Computed values

r2SCAN predicts that the Ca-Pd-Sn compound CaPd₄Sn₁₂ (space group Im3̄, no. 204) has a mean Bader basin volume V_Bader of Ca of 16.7 Å³, a mean Bader basin volume V_Bader of Pd of 21.9 Å³ and a mean Bader basin volume V_Bader of Sn of 26.5 Å³.